Compound	experiment	Theory	Remark	Result
Gd₃Si₅ in contact with InAs(110)	-	r2SCAN with HSE06 band edges	this method failed a lab check: a barrier's change between two contacts on one III–V crystal; this method failed a lab check: a barrier's change between two nitrides or other such compounds on Si or Ge; 4f levels left out	electron Schottky barrier -0.787 eV; hole Schottky barrier 1.04 eV
NiGa on GaAs(110)	-	r2SCAN with HSE06 band edges	this method failed a lab check: a barrier's change between two contacts on one III–V crystal; this method failed a lab check: a barrier's change between two nitrides or other such compounds on Si or Ge	electron Schottky barrier 0.627 eV; hole Schottky barrier 0.598 eV
fcc Al(100)/tetragonal BaSrTi₂O₆(110) [perovskite (100)] interface	-	r2SCAN+rVV10 with HSE06 band edges	this method failed a lab check: a barrier's change between two metals on one substrate	electron Schottky barrier 0.180 eV; hole Schottky barrier 3.12 eV
Mg in contact with GaP(110)	Mg on GaP: Schottky barrier for electrons = 1.04 eV (300 K, n-type)	r2SCAN with HSE06 band edges	this method failed a lab check: a barrier's change between two contacts on one III–V crystal; this method failed a lab check: a barrier's change between two nitrides or other such compounds on Si or Ge	electron Schottky barrier 1.23 eV; hole Schottky barrier 1.01 eV
orthorhombic SrRuO₃(010)/cubic ZnS(100) interface	-	r2SCAN+rVV10 with HSE06 band edges	this method failed a lab check: a barrier's change between two metals on one substrate	electron Schottky barrier 1.03 eV; hole Schottky barrier 2.38 eV
fcc Pt(100)/tetragonal BiOBr(001) interface	-	r2SCAN+rVV10 with HSE06 band edges	this method failed a lab check: a barrier's change between two metals on one substrate	electron Schottky barrier -0.291 eV; hole Schottky barrier 3.09 eV
polar orthorhombic hafnia-type HfO₂(100)/Hf(0001) interface	Hf on HfO2: Schottky barrier for electrons = 2.15 eV (passive or anodic film on its parent metal, in electrolyte, internal photoemission)	r2SCAN+rVV10 with HSE06 band edges	-	electron Schottky barrier 1.52 eV
TaSi2 on InGaP2(110)	-	r2SCAN with HSE06 band edges	this method failed a lab check: a barrier's change between two contacts on one III–V crystal; this method failed a lab check: a barrier's change between two nitrides or other such compounds on Si or Ge	electron Schottky barrier 0.856 eV; hole Schottky barrier 0.877 eV
C15 NdMg₂(111)/hexagonal K₃Sb(10-10) interface, lattice match 2	-	r2SCAN+rVV10 with HSE06 band edges	this method failed a lab check: a barrier's change between two metals on one substrate; 4f levels left out	electron Schottky barrier -0.483 eV; hole Schottky barrier 1.35 eV
cubic ZrC(100)/cubic ZnSe(110) interface	-	r2SCAN+rVV10 with HSE06 band edges	this method failed a lab check: a barrier's change between two metals on one substrate	electron Schottky barrier 0.811 eV; hole Schottky barrier 1.53 eV
fcc Pt(110)/cubic BP(110) interface	-	r2SCAN+rVV10 with HSE06 band edges	this method failed a lab check: a barrier's change between two metals on one substrate	electron Schottky barrier 1.36 eV; hole Schottky barrier 0.590 eV
hexagonal TaSi₂(0001)/tetragonal AuI(001) interface	-	r2SCAN+rVV10 with HSE06 band edges	this method failed a lab check: a barrier's change between two metals on one substrate	electron Schottky barrier 1.54 eV; hole Schottky barrier 0.564 eV
cubic ZrRh₃(110)/monoclinic ZnV₂O₆(001) interface	-	r2SCAN+rVV10 with HSE06 band edges	this method failed a lab check: a barrier's change between two metals on one substrate	electron Schottky barrier 0.555 eV; hole Schottky barrier 3.03 eV
tetragonal Mo₃B₂(201)/rhombohedral B₆P(10-11) interface	-	r2SCAN+rVV10 with HSE06 band edges	this method failed a lab check: a barrier's change between two metals on one substrate	electron Schottky barrier 1.47 eV; hole Schottky barrier 1.73 eV
I4/mmm Pt2Si(101) on P63mc InN(10-10)	-	r2SCAN+rVV10 with HSE06 band edges	this method failed a lab check: a barrier's change between two metals on one substrate	electron Schottky barrier -0.556 eV; hole Schottky barrier 1.24 eV
L12 VRh₃(100)/hexagonal GaN(11-20) interface	-	r2SCAN+rVV10 with HSE06 band edges	this method failed a lab check: a barrier's change between two metals on one substrate	electron Schottky barrier 1.06 eV; hole Schottky barrier 2.14 eV
I-4 Zr3Te(110) on F-43m AlAs(110)	-	r2SCAN+rVV10 with HSE06 band edges	this method failed a lab check: a barrier's change between two metals on one substrate	electron Schottky barrier 0.413 eV; hole Schottky barrier 1.57 eV
cubic LaPt₂(111)/cubic KBr(100) interface	-	r2SCAN+rVV10 with HSE06 band edges	this method failed a lab check: a barrier's change between two metals on one substrate	electron Schottky barrier 0.984 eV; hole Schottky barrier 4.53 eV
Hf in contact with BeTe(110)	-	r2SCAN with HSE06 band edges	this method failed a lab check: a barrier's change between two contacts on one III–V crystal; this method failed a lab check: a barrier's change between two nitrides or other such compounds on Si or Ge	electron Schottky barrier 1.43 eV; hole Schottky barrier 0.983 eV
Sr in contact with CdSe(0001)	-	r2SCAN with HSE06 band edges	this method failed a lab check: a barrier's change between two contacts on one III–V crystal; this method failed a lab check: a barrier's change between two nitrides or other such compounds on Si or Ge	electron Schottky barrier -0.515 eV; hole Schottky barrier 1.93 eV
fcc Al(100)/cubic MgAl₂O₄(100) interface, lattice match 2	-	r2SCAN+rVV10 with HSE06 band edges	this method failed a lab check: a barrier's change between two metals on one substrate	electron Schottky barrier 2.44 eV; hole Schottky barrier 4.83 eV
ZrO2-terminated BaZrO₃(001)/Pt(001) interface	-	r2SCAN+rVV10 with HSE06 band edges	-	electron Schottky barrier 2.41 eV
monolayer SnO on Pt(111)	-	r2SCAN+rVV10 with HSE06 band edges	the sheet didn't stay whole; this method failed a lab check: a barrier's change between two contacts, against spectra	electron Schottky barrier 1.75 eV; hole Schottky barrier 2.24 eV
L21 Co₂FeAl(111)/trirutile MgSb₂O₆(001) interface	-	r2SCAN+rVV10 with HSE06 band edges	this method failed a lab check: a barrier's change between two metals on one substrate	electron Schottky barrier 0.248 eV; hole Schottky barrier 3.02 eV